Calculated properties

We ran r²SCAN on BaSr2Al2Sn2 [Immm] and found that its shear modulus of elasticity is 28.3 GPa, its Young's modulus E is 68.2 GPa, its Poisson's ratio σ is 0.20, its theoretical density is 4.31 g/cm3, its hydrostatic bulk modulus is 37.9 GPa and its A^U is 0.11.